Formula & Space group & Case & Theory & Remark & Result \\
\hline
Cs$_{2}$Ag$_{2}$HfSe$_{4}$ & C222 & Nb at the Hf position (NbHf), site fraction 1/4 & r2SCAN & - & calculated largest gap near E$_{F}$ 1.529 eV; calculated gap between the highest occupied and lowest unoccupied levels 0.429 eV \\
Hf$_{4}$VS$_{8}$Se$_{2}$ & Cm & atomically thin sheet, 2-layer & HSE06+D3(BJ) & - & calculated E$_{g}$ 0.85 eV \\
Y$_{2}$NiPdSi & Cm & - & r2SCAN & - & volume per atom 18.9 Å³ per atom \\
BaPd2Ag4 & I4/mmm & neutral Ag vacancy, 28-atom cell & r2SCAN & - & mean density of states in a window of roughly ±0.4 eV centred on E$_{F}$ 0.310 states/eV per atom \\
Ta4AuC2As & P-6m2 & - & r2SCAN & - & volume per atom 14.5 Å³ per atom \\
FeNiSe4 & C2/m & sheet, 2 layers & LDA & - & magnetization M 0.23 Bohr magnetons per atom \\
MgCd$_{5}$Te$_{6}$ & P$\bar{4}$m2 & neutral Cd self-interstitial (Cd$_{i}$), 24-atom supercell, elemental reference states & SevenNet-l3i5 (machine-learned potential) & - & formation enthalpy 1.34 eV \\
Zr$_{4}$ZnO$_{2}$ & P2$_{1}$/m & neutral Zr vacancy (VZr) (3-fold site), 28-atom supercell, elemental reference states & SG4 & doubtful: it includes the strain energy of another functional's geometry & formation enthalpy 1.58 eV \\
cation-ordered rock-salt lithium orthoniobate & - & Y at the Nb position (YNb), site fraction 1/4 & r2SCAN & - & unit-cell parameter a 8.513 Å; average nearest-neighbor distance at the 3-coordinate dopant site 2.176 Å; change in cell volume per atom 4.234 % \\
La$_{8}$As$_{5}$S$_{3}$ & R$\bar{3}$m & neutral La self-interstitial (La$_{i}$), 32-atom host supercell & HSE06 & - & mean density of states in a window of roughly ±0.4 eV centred on E$_{F}$ 0.325 states/eV per atom \\
YHOSe(010) surface & P2$_{1}$/m & slab thickness = 11.8 Å & r2SCAN & - & valence band maximum below the vacuum level 5.12 eV \\
Zn4Ga6Al5In & C2/m & - & HSE06 & - & calculated E$_{g}$ 0.00 eV \\
TlHfS2F & P21/m & (100) surface, 15.0 Å film & SevenNet-0 (machine-learned potential) & - & surface energy per unit area 0.10 J/m² \\
SrTaF$_{7}$(010) surface & P2$_{1}$/m & slab thickness = 14.4 Å & HSE12s & - & calculated E$_{g}$ 8.07 eV \\
Rb$_{4}$AuICl$_{2}$ & P2/m & S at the Cl position (SCl) (site 2 of 2), site fraction 1/8 & PET-OMat-S+D3(BJ) (machine-learned potential) & - & substitution energy E$_{sub}$ 2.75 eV \\
Cd2Zn4SSe5 & Cm & - & r2SCAN & - & harmonic mean of the directional hole effective masses 0.325 m0 \\
Rh4ZnGe2 & P4/mmm & - & PBEsol & - & mean density of states in a window of roughly ±0.4 eV centred on E$_{F}$ 0.360 states/eV per atom \\
La3PS2 & C2/m & - & PET-MAD-S 1.6 (machine-learned potential) & - & heat of formation -2.29 eV atom⁻¹ \\
TaSn$_{2}$S$_{3}$Se$_{3}$ & P3m1 & neutral Se antisite on the Sn site (SeSn) (site 2 of 2), 36-atom host supercell & rVV10 & - & mean density of states in a window of roughly ±0.4 eV centred on E$_{F}$ 0.280 states/eV per atom \\
V$_{4}$Co$_{4}$SiGe$_{3}$ & P$\bar{4}$3m & - & PBEsol & - & theoretical density 7.130 g/cm3; average nearest-neighbor distance 2.340 Å; unit-cell parameter a 5.425 Å; Si–neighbour distance averaged over the 4 closest atoms 2.321 Å; Ge–neighbour distance averaged over the 4 closest atoms 2.359 Å \\
titania & - & (001)-oriented film, approx. thickness 7 Å, Ta instead of the outermost Ti & LDA & - & electron affinity 3.84 eV \\
Hf$_{2}$Co$_{6}$B & P4/mmm & - & r²SCAN+rVV10 & - & mean density of states in a window of roughly ±0.4 eV centred on E$_{F}$ 0.499 states/eV per atom; spin polarisation near the Fermi level -70.14 %; largest single-site spin moment (m$_{max}$) 0.880 μ_B \\
VMo$_{2}$CrN$_{4}$(11$\bar{2}$0) surface & P$\bar{6}$m2 & slab thickness = 6.9 Å & mBEEF & - & WF 4.09 eV \\
GaAl$_{4}$B$_{3}$P$_{8}$ & Cm & neutral Ga self-interstitial (Ga$_{i}$), 32-atom host supercell & HSE06 & - & calculated gap between the highest occupied and lowest unoccupied levels 0.000 eV \\
Nb$_{2}$Mo(100) surface & I4/mmm & slab thickness = 8.0 Å & SG4 & - & surface energy per unit area 3.16 J/m² \\
orthorhombic CZGS & - & - & rVV10 & doubtful: it includes the strain energy of another functional's geometry & heat of formation -0.55 eV atom⁻¹ \\
CsRb3Br4F4 & Amm2 & - & HSE06 & - & compression modulus 18 GPa \\
IrNiCu$_{2}$Al$_{4}$ & Cmm2 & Co at the Ir position (CoIr), site fraction 1/4 & PBEsol & - & substitution energy E$_{sub}$ 0.84 eV \\
La$_{2}$Pt$_{2}$SbP & P3m1 & - & optB88-vdW & - & mean density of states in a window of roughly ±0.2 eV centred on E$_{F}$ 0.419 states/eV per atom \\
Cs2InBiI6 & R-3 & Sb substituting for Bi, 1 in 4 & r2SCAN & - & unit-cell parameter a 9.038 Å; unit-cell parameter c 21.01 Å; average nearest-neighbor distance at the 6-coordinate dopant site 3.038 Å; change in cell volume per atom -0.623 % \\
Hf3Zr2Se10 & - & Sn substituting for Zr in a sheet, 1 in 4 & r2SCAN & - & unit-cell parameter a 3.804 Å; lattice constant b 16.53 Å; thickness between the outermost atoms 3.148 Å; average nearest-neighbor distance at the 6-coordinate dopant site 2.714 Å; areal strain based on area per atom 0.350 % \\
In$_{3}$GaSe$_{3}$S & - & atomically thin sheet & r²SCAN+rVV10 & doubtful & valence band maximum below the vacuum level 6.34 eV \\